DFT results

V2Ni2O7 (space group C2/c) by PBEsol (remark: not the ground state) → ΔHf -1.74 eV atom⁻¹
Zr3HfSb2As2 (space group P3m1) by r2SCAN-L → ΔHf -1.00 eV atom⁻¹
MnCu2SiSe4 (space group I-42m) by MACE-MPA-0 (machine-learned potential) → ΔHf -0.36 eV atom⁻¹
YNa2SbO4 (space group P2/m) by MACE-MPA-0 (machine-learned potential) → ΔHf -2.16 eV atom⁻¹
AgCu3 (space group I4/mmm) by r2SCAN+SOC → ΔHf 0.10 eV atom⁻¹
NiW3TaSi7 (space group Pmm2) by r²SCAN (remark: doubtful: it includes the strain energy of another functional's geometry) → ΔHf 0.17 eV atom⁻¹
Ta2NaLiO6 (space group Amm2) by WC (remark: doubtful: it includes the strain energy of another functional's geometry) → ΔHf -2.66 eV atom⁻¹
C6H12AgN2O8 (space group P-1) by HSE06+D3(BJ) → ΔHf -0.51 eV atom⁻¹
LiCd2GaTe4 (space group I-4) by MACE-MPA-0 (machine-learned potential) → ΔHf -0.57 eV atom⁻¹
Zn4PbS2Te3 (space group Cm) by AM05 (remark: doubtful: it includes the strain energy of another functional's geometry) → ΔHf -0.36 eV atom⁻¹
Ru2IrSc (space group P4/mmm) by HSE06 (remark: doubtful: it includes the strain energy of another functional's geometry) → ΔHf -0.28 eV atom⁻¹
orthorhombic perovskite MgGeO3 by LDA (remark: doubtful: it includes the strain energy of another functional's geometry) → ΔHf -2.43 eV atom⁻¹; vs experiment: MgGeO3 (phase not stated): formation enthalpy -1208.3 kJ/mol (298 K)